Computed values

Ca3PbF8 (Pm-3m), +1.6% biaxial (001) strain at constant perpendicular cell length by PET-OMAD-S (machine-learned potential) → energy relative to the unstrained cell 4.227 meV/atom, mean in-plane stress, positive in tension 2.867 GPa
Ga2ZnSnN4 (Pm) by GGA-PBEsol → calculated smallest direct gap 0.236 eV
ZnVF6 (P312) by r2SCAN+rVV10 → formation energy -2.93 eV/atom
ZrTaNb (P3m1) by GGA-PBEsol → elastic Debye temperature 234.2 K
LiCu2BiS4 (I-42m) by PET-MAD-S 1.6 (machine-learned potential) → formation energy -0.50 eV/atom
B1 magnesium selenide, uniaxially strained by -2.25% along [111] by PET-MAD-S 1.6 (machine-learned potential) → energy relative to the unstrained cell 3.938 meV/atom, uniaxial stress, positive in tension -2.699 GPa
Rb2BaSnI6 (R3) by rev-vdW-DF2 → formation energy -1.56 eV/atom
VS2 (vanadium(IV) sulfide) (R-3m) by HSE06+D3(BJ) (remark: doubtful) → calculated band gap 0.26 eV